PBEsol run on silver gold calcium oxide (AgAuCaO2) (C2/c) finished: cell volume per atom = 16.6 Å³ per atom
PET-MAD-S 1.6 (machine-learned potential) run on La2AuCu (Pmc21) (remark: doubtful: it relaxed to a cell whose proportions differ from the given one's by over 8%) finished: cell volume per atom = 26.1 Å³ per atom